Computed values

PrAgSb2(101) slab [P4/nmm], 4.0 Å thin film
functional: PBEsol
work function: 4.40 eV

Cd3Zn2S3Te2(010) slab [Cm], 6.3 Å thin film
functional: r²SCAN
IP: 5.84 eV